DFT results

* orthorhombic K2TiF5(001) in Pnma, K termination above 2 F, K and 2 F: r2SCAN+U mean in-plane tensile surface stress 0.0 N/m
* monoclinic Ti3O3N2 in Cm, Al(Ti), site 2a at 0 0 0: DD-RSH-CAM (remark: further charges may be stable) acceptor ionization energy (0/-) 1.02 eV, trap depth E_c − E_t (0/-) 2.45 eV
* alpha-Fe6Ga5(11-1), a half-occupied layer of Ga termination above Fe, Ga, Fe, Ga, Fe, 2 Ga and Fe and, on the other side, a half-occupied layer of Ga termination above Fe, Fe, Fe, Fe, 2 Ga, Fe, 2 Ga, Fe, Fe, Fe, Fe, 2 Ga and Fe: DFT (r2SCAN) mean E_surf 1.71 J m-2, mean tensile surface stress averaged over in-plane directions 0.9 N/m
* rutile TiO2, Ag hopping between interstitial positions, +1 charge state: DFT (r2SCAN) migration barrier along [0 0 1] 0.48 eV, upper limit of the migration energy for three-dimensional diffusion 1.16 eV
* β-Si3N4, (Hf(Si)–P(Si)) defect complex: DFT (r2SCAN) trap level E_t − E_v (+/-) 3.07 eV, trap level E_t − E_v (-/3-) 3.98 eV
* monoclinic ZnTi(BO3)2 in P21/c, V(Zn), in the growth that favours it most: r2SCAN with HSE06 band edges formation energy with the Fermi level at midgap 1.73 eV
* Si5O(PO4)6 in R-3: DFT (r2SCAN) volume per atom 12.0 Å^3/atom
* monoclinic FeTaTe2 in P21/c: r2SCAN+rVV10 calculated single-layer bandgap for one spin direction 0.15 eV
* 2H-CuInO2, V(O), in the growth that favours it most: r2SCAN with HSE06 band edges (remark: further charges may be stable) formation energy with the Fermi level at midgap 2.51 eV
* cubic ZrAuIn in F-43m, V(In): r2SCAN with HSE06 band edges trap level E_t − E_v (2+/+) 0.21 eV, trap depth E_c − E_t (2+/+) 0.47 eV, trap level E_t − E_v (+/0) 0.39 eV, donor ionization energy (+/0) 0.29 eV, acceptor ionization energy (0/-) 0.52 eV, trap depth E_c − E_t (0/-) 0.16 eV
* Ir2Al9 in P21/c, neutral Ir vacancy, Ir-rich: DFT (r2SCAN) ΔE_f without atomic relaxation 4.57 eV, ΔM_tot 0.0 μ_B
* cubic ordered Hg0.75Cd0.25Te(210) in P-43m, a half-occupied layer of Te termination above 2 Hg and, on the other side, a half-occupied layer of Te termination above HgCd: r2SCAN+rVV10 mean E_surf 0.39 J m-2, mean tensile surface stress averaged over in-plane directions 0.2 N/m
* monoclinic RuSi(100) in C2/m, RuSi termination above RuSi: DFT (r2SCAN) mean in-plane tensile surface stress 3.9 N/m
* CaIrO3-type MgGeO3(001), a half-occupied layer of MgO termination above O, from the bulk band edges: DFT (r2SCAN) electron affinity χ 6.08 eV
* monoclinic Sr2Zn2As3(001) in C2/m, Sr termination above As: DFT (r2SCAN) WF 3.32 eV
* monoclinic Ga2Se5(001) in C2/m, a half-occupied layer of Se termination above Se and GaSe, from the bulk band edges: r2SCAN+rVV10 electron affinity χ 4.25 eV
* orthorhombic MgB2C2(112) in Cmce, a half-occupied layer of B4C2 termination above C, from the bulk band edges: hybrid DFT (HSE06) electron affinity χ 3.35 eV
* monoclinic Y4IrTe2Se(001) in P2/m, a half-occupied layer of Te termination above 2 Y: r2SCAN+rVV10 mean E_surf 1.05 J m-2, mean tensile surface stress averaged over in-plane directions 0.3 N/m
* full-Heusler Co2CrAl(111), a half-occupied layer of Al termination above Co: DFT (r2SCAN) mean in-plane tensile surface stress 0.5 N/m
* orthorhombic Na2AuSb in Cmcm, V(Au), in the growth that favours it most: r2SCAN+rVV10 with HSE06 band edges formation energy with the Fermi level at midgap 1.10 eV
* tetragonal CsLiHgTe2 in I-4m2, N(Te), in the growth that favours it most: r2SCAN+rVV10 with HSE06 band edges formation energy with the Fermi level at midgap 4.12 eV
* rhombohedral CdIn4As4S(01-120) in R3m, CdIn4As4S termination above CdIn4As4S, from the bulk band edges: hybrid DFT (HSE06) electron affinity χ 4.78 eV
* orthorhombic Ba2TiS4 in Pnma, Ho(Ba), site 4c at 0.02 0.25 0.17: hybrid DFT (HSE06) (remark: further charges may be stable; 4f levels left out) trap level E_t − E_v (+/0) 2.54 eV, donor ionization energy (+/0) 0.42 eV
* tetragonal PtS in P42/m: r2SCAN with HSE06 band edges (remark: only lower bounds) p-type limit of E_F − E_V -1.10 eV, depth of the n-type pinning level below E_C -0.50 eV